First-principles data

Mg4SnSiO8 (F-43m)
functional: PET-OMat-S (machine-learned potential)
Hill shear modulus: 81.19 GPa
VRH Young's modulus: 205.9 GPa
frequency of the highest optical mode at Γ in the computed cell: 759.3 cm⁻¹
alloy formation enthalpy from the Fd-3m parent compounds Mg2SiO4 and Mg2SnO4: 30.58 meV/atom
VRH Poisson's ratio: 0.268
polycrystalline longitudinal sound velocity: 7.893 km s⁻¹

AcScSO6 (P312)
functional: SevenNet-0+D3(BJ) (machine-learned potential)
Hill shear modulus: 43.20 GPa
VRH Young's modulus: 115.7 GPa
elastic tensor component C11: 229.9 GPa
elastic tensor component C12: 132.2 GPa
elastic tensor component C13: 72.84 GPa
elastic tensor component C33: 135.2 GPa

Ti4NiAu (P4/mmm)
functional: PET-OMat-S (machine-learned potential)
Hill shear modulus: 55.00 GPa
VRH Young's modulus: 145.1 GPa
elastic tensor component C11: 201.8 GPa
elastic tensor component C12: 79.02 GPa
elastic tensor component C13: 117.5 GPa
elastic tensor component C33: 172.3 GPa

RbLiMgSe2 (I-4m2)
functional: MACE-MPA-0+D3(BJ) (machine-learned potential)
Hill shear modulus: 16.37 GPa
VRH Young's modulus: 40.55 GPa
elastic tensor component C11: 59.75 GPa
elastic tensor component C12: 9.04 GPa
elastic tensor component C13: 13.39 GPa
elastic tensor component C33: 43.25 GPa

CuHf3N4 (Pm-3m)
functional: PET-OMAD-S (machine-learned potential)
Hill shear modulus: 158.0 GPa
VRH Young's modulus: 385.8 GPa
elastic tensor component C11: 509.2 GPa
elastic tensor component C12: 90.92 GPa
elastic tensor component C44: 130.8 GPa
VRH Poisson's ratio: 0.221

MgLa2O4 (Imma)
functional: DFT (PBEsol)
Hill shear modulus: 45.61 GPa
VRH Young's modulus: 117.8 GPa
VRH Poisson's ratio: 0.291
polycrystalline longitudinal sound velocity: 5.260 km s⁻¹
polycrystalline transverse sound velocity: 2.855 km s⁻¹

In4AlP4Sb (R3m)
functional: PET-OMat-S (machine-learned potential)
Hill shear modulus: 29.95 GPa
VRH Young's modulus: 76.19 GPa
elastic tensor component C11: 102.1 GPa
elastic tensor component C12: 35.78 GPa
elastic tensor component C13: 29.07 GPa
elastic tensor component C33: 109.6 GPa

SrMgCu (P4/nmm)
functional: PET-OMAD-S (machine-learned potential)
Hill shear modulus: 13.14 GPa
VRH Young's modulus: 34.52 GPa
elastic tensor component C11: 44.15 GPa
elastic tensor component C12: 30.06 GPa
elastic tensor component C13: 24.54 GPa
elastic tensor component C33: 34.92 GPa

YNiSb (P6_3/mmc)
functional: hybrid DFT (HSE06)
Hill shear modulus: 43.63 GPa
VRH Young's modulus: 113.8 GPa
elastic tensor component C11: 179.7 GPa
elastic tensor component C12: 100.2 GPa
elastic tensor component C13: 60.12 GPa
elastic tensor component C33: 113.9 GPa

ZnHgS2 (Pmn2_1)
functional: Stillinger-Weber (force field)
Hill shear modulus: 23.80 GPa
VRH Young's modulus: 65.10 GPa
frequency of the highest optical mode at Γ in the computed cell: 537.5 cm⁻¹
alloy formation enthalpy from the P42/mnm parent compounds ZnS and HgS: 19.48 meV/atom
VRH Poisson's ratio: 0.367
polycrystalline longitudinal sound velocity: 4.517 km s⁻¹

GeSi13 (R3m)
functional: PET-OMat-S (machine-learned potential)
Hill shear modulus: 58.89 GPa
VRH Young's modulus: 143.4 GPa
elastic tensor component C11: 171.4 GPa
elastic tensor component C12: 46.03 GPa
elastic tensor component C13: 37.00 GPa
elastic tensor component C33: 179.8 GPa

InAl4N5 (Imm2)
functional: PET-OMat-S (machine-learned potential)
Hill shear modulus: 105.0 GPa
VRH Young's modulus: 262.2 GPa
VRH Poisson's ratio: 0.249
empirical-model Hv: 15.86 GPa
polycrystalline longitudinal sound velocity: 8.645 km s⁻¹
polycrystalline transverse sound velocity: 5.000 km s⁻¹